First-principles data

crystal; symmetry; case; method; remark; isotropic ¹⁷O hyperfine coupling a [MHz]; axial ¹⁷O hyperfine coupling b (A∥ = a + 2b) [MHz]; quadrupole coupling eQVzz/h of ¹⁷O [MHz]; net spin on the atom (in its Voronoi cell) [electrons]
monoclinic HfO2; P21/c; Sr on Hf's site next to a vacancy of O, charge -1, spin 1/2, on the O site with 3 Hf at a mean 2.08 Å, about C1 symmetry, nucleus: O with 4 Hf at 2.15 to 2.29 Å, 2.15 Å from the atom with the most spin; DD-PBE0 on HSE06 geometries; -; -23.9; -2.28; -0.98; 0.018
baddeleyite (ZrO2); -; technetium atom occupying a zirconium lattice site (Tc_{Zr}), charge -3, spin 1, about C1 symmetry, nucleus: O with 2 Zr at 2.02 to 2.04 Å and 1 Tc at 2.03 Å, 2.03 Å from the atom with the most spin; PBEsol on HSE06 geometries; "this charge is never the stable one; the ground state is unsure"; 0.15; -4.12; -1.67; 0.060
θ-Al2O3; -; fluorine-nitrogen pair (F_{O}–N_{O}), charge -1, spin 1/2, on the O site with 3 Al at a mean 1.83 Å and the O site with 4 Al at a mean 1.93 Å, about C1 symmetry, nucleus: O with 3 Al at 1.77 to 1.79 Å, 1.77 Å from the atom with the most spin; DD-PBE0 on HSE06 geometries; this charge is never the stable one; -166; -11.9; 2.81; 0.090